Calculated properties

We ran r²SCAN with spin-orbit coupling, by independent particles and with the shift to HSE06's gap, at long wavelengths on chalcopyrite silver gallium telluride (gap: HSE06, wavelength: 589, thickness: 500) and found that its static refractive index (independent-particle approximation with spin-orbit coupling) is 3.05 and its static-limit birefringence Δn(0) at the independent-particle level (SOC included) is 0.000. When tetragonal HfPbLi2F8 in I-4 (gap: HSE06, wavelength: 589, thickness: 500) is calculated with r²SCAN with spin-orbit coupling, by independent particles and with the shift to HSE06's gap, at long wavelengths, the static refractive index (independent-particle approximation with spin-orbit coupling) is 1.617 and the static-limit birefringence Δn(0) at the independent-particle level (SOC included) is 0.013. When Tl2SnTeSe4 in I4/mcm (gap: HSE06, wavelength: 589, thickness: 500) is calculated with r²SCAN with spin-orbit coupling, by independent particles and with the shift to HSE06's gap, at long wavelengths, the static refractive index (independent-particle approximation with spin-orbit coupling) is 3.57 and the static-limit birefringence Δn(0) at the independent-particle level (SOC included) is 0.539.